Si2Sb2Te5Se [P1] was studied in optB86b-vdW, where its E_f equals -0.14 eV atom⁻¹. Within DFT (PBEsol), Ti2CO [P4/mmm] (remark: without LO-TO splitting) is found to have a highest Γ-point phonon frequency of 595 cm^-1. Within PET-OMAD-S (machine-learned potential), Ga3Al2BAs6 [P3m1] (+1.6% biaxial strain in the (0001) plane, other dimensions held) is found to have an E_strained − E_unstrained of 5.644 meV per atom and a mean in-plane stress σ∥ (positive = tensile) of 2.567 GPa. Within r2SCAN meta-GGA, HfPt2Cu [I4/mmm] is found to have a density of states N(E) averaged over approximately EF ± 0.2 eV of 0.345 states/eV per atom, an average Fermi velocity of 6.146 10⁵ m/s, a direction-averaged Drude plasma frequency of 5.045 eV, a basal-plane Drude plasma energy ħω_p of 4.170 eV, a c-axis Drude plasma frequency of 6.450 eV and a mean ρ0 × λ over crystal directions of 13.50 10⁻¹⁶ Ω m². Within DFT (PBEsol), ScAgSn2 [P4/mmm] (remark: doubtful) is found to have an average Fermi velocity of 5.806 10⁵ m/s. Ga7AlN5As3 [P3m1] (-4.5% (0001) biaxial strain) was studied in HSE06 hybrid DFT, where its density of states N(E) averaged over approximately EF ± 0.4 eV equals 0.061 states/eV per atom, its E_strained − E_unstrained equals 54.98 meV per atom and its mean in-plane stress σ∥ (positive = tensile) equals -14.04 GPa. VRh [P2/m] (-1% biaxial strain in the (001) plane) was studied in HSE06 hybrid DFT, where its density of states N(E) averaged over approximately EF ± 0.2 eV equals 0.463 states/eV per atom, its E_strained − E_unstrained equals 3.458 meV per atom and its mean in-plane stress σ∥ (positive = tensile) equals -4.128 GPa. Mo6B3C [Amm2] was studied in r2SCAN meta-GGA, where its E_f equals -0.20 eV atom⁻¹.